SrSbAs [P2_1/m, #11]
functional: r2SCAN+rVV10
size of the Sb NMR quadrupolar coupling CQ: 138 MHz
position of the highest-frequency peak in the antimony NQR spectrum: 41.4 MHz
principal EFG component Vzz at the As site: 30.2 ×10²¹ V/m²
EFG asymmetry (As): 0.01
size of the As NMR quadrupolar coupling CQ: 227 MHz
position of the highest-frequency peak in the arsenic NQR spectrum: 114 MHz

Au2MgSrSi [I-4m2, #119]
functional: DFT (r2SCAN)
size of the Mg NMR quadrupolar coupling CQ: 4.03 MHz
position of the highest-frequency peak in the magnesium NQR spectrum: 1.21 MHz

SnBiLaO6 [P-31c, #163]
functional: DFT (r2SCAN)
size of the O NMR quadrupolar coupling CQ: 5.18 MHz
position of the highest-frequency peak in the oxygen NQR spectrum: 1.39 MHz

AlFeSrO4 [I-4, #82]
functional: r2SCAN+U
size of the O NMR quadrupolar coupling CQ: 1.74 MHz
position of the highest-frequency peak in the oxygen NQR spectrum: 0.514 MHz

Al2Rh3Mn [P4/mmm, #123]
functional: DFT (r2SCAN)
size of the Al NMR quadrupolar coupling CQ: 0.615 MHz
position of the highest-frequency peak in the aluminum NQR spectrum: 0.184 MHz

Gd2Ti2O7 [C2/m]
functional: DFT (r2SCAN)
size of the Ti NMR quadrupolar coupling CQ: 20.4 MHz
position of the highest-frequency peak in the titanium NQR spectrum: 4.32 MHz

ZnCuRh2 [Cm, #8]
functional: DFT (r2SCAN)
size of the Zn NMR quadrupolar coupling CQ: 9.02 MHz
position of the highest-frequency peak in the zinc NQR spectrum: 2.64 MHz

MnMgP2O7 [C2, #5]
functional: r2SCAN+U
size of the Mn NMR quadrupolar coupling CQ: 57.2 MHz
position of the highest-frequency peak in the manganese NQR spectrum: 17.0 MHz
principal EFG component Vzz at the P site: 6.42 ×10²¹ V/m²
EFG asymmetry (P): 0.09

AlMnZr [Imma, #74]
functional: DFT (r2SCAN)
size of the Mn NMR quadrupolar coupling CQ: 19.8 MHz
position of the highest-frequency peak in the manganese NQR spectrum: 5.44 MHz
principal EFG component Vzz at the Al site: -1.30 ×10²¹ V/m²
EFG asymmetry (Al): 0.72
size of the Al NMR quadrupolar coupling CQ: 4.62 MHz
position of the highest-frequency peak in the aluminum NQR spectrum: 1.28 MHz

Sn4ZnNi3La2 [P-4m2, #115]
functional: DFT (r2SCAN)
size of the Zn NMR quadrupolar coupling CQ: 7.38 MHz
position of the highest-frequency peak in the zinc NQR spectrum: 2.21 MHz

SnIn2ZnBa [I4mm, #107]
functional: DFT (r2SCAN)
size of the Zn NMR quadrupolar coupling CQ: 0.398 MHz
position of the highest-frequency peak in the zinc NQR spectrum: 0.120 MHz
principal EFG component Vzz at the In site: 9.07 ×10²¹ V/m²
EFG asymmetry (In): 0.67
size of the In NMR quadrupolar coupling CQ: 169 MHz
position of the highest-frequency peak in the indium NQR spectrum: 27.2 MHz

ordered Mg0.5Zn0.5Pd2 [C2/m, #12]
functional: DFT (r2SCAN)
size of the Zn NMR quadrupolar coupling CQ: 2.55 MHz
position of the highest-frequency peak in the zinc NQR spectrum: 0.738 MHz